{"compound": "C₈H₆BrNS", "space_group": "P2₁2₁2₁", "method": "r2SCAN+rVV10", "C 2p orbital occupancy per atom": 2.7, "normalized first moment of the occupied C 2p projected density of states about the VBM [eV]": -5.22, "H 1s orbital occupancy per atom": 0.7, "normalized first moment of the occupied H 1s projected density of states about the VBM [eV]": -5.88, "N 2p orbital occupancy per atom": 3.5, "normalized first moment of the occupied N 2p projected density of states about the VBM [eV]": -3.59}
{"compound": "ScRh₂Al", "space_group": "P4/mmm", "method": "DFT (r2SCAN)", "volume [Å3/atom]": 14.8}